Computed values

Formula; Space group; Functional; Highest magnetic moment on any atom [Bohr magnetons]; Magnetisation μ0M [T]; Energy of the lowest non-ferromagnetic order relative to the ferromagnetic state [meV per magnetic atom]
RbKMnAl4O9; Cm, No. 8; r2SCAN+U; 2.62; 0.00; -2
CaCrF4; I4/mcm, No. 140; r2SCAN+U; 3.09; 0.60; 0.0
Li3CrF6; R-3, No. 148; r2SCAN+U; 2.41; 0.35; 0.0
Na2CuCoF6; P1, No. 1; r²SCAN; 2.51; 0.19; -34